DFT results

compound; case; theory; remark; maximum depth d_max of Ar below the topmost host atom (negative above it) [Å]; minimum over time of the distance from the projectile to the nearest Cl atom [Å]; minimum over time of the distance from the projectile to the nearest Si atom [Å]; maximum recoil energy Er,max of Si slab atoms [eV]; maximum recoil energy Er,max of Cl slab atoms [eV]
initially clean Si(100)-p(2×2) buckled-dimer surface with Cl at a coverage of 10.2 × 10¹⁴ cm⁻²; one impact of a neutral 15 eV Ar atom, normal incidence, aim point 0.1 Å from the highest-lying Si, line–atom distances 1.85 Å (Cl, 1.0 Å above top) and 0.10 Å (Si, at top), 0 K slab; r²SCAN molecular dynamics; one trajectory, not a mean; -1.57; 2.25; 1.79; 2.49; 2.27